[RPBE on r2SCAN+rVV10 geometries] In single atom + V_Te(top) + V_Te(bottom), same column, in free-standing 1H-MoTe2 monolayer (remark: not checked against measurements; the top is a crossing of two electronic states; assumes that the spin changes freely; leaving the opening costs more; at its deepest site the atom has taken the place of one Mo, which it pushed off): through-plane migration barrier across the sheet from the deepest site = 0.98 eV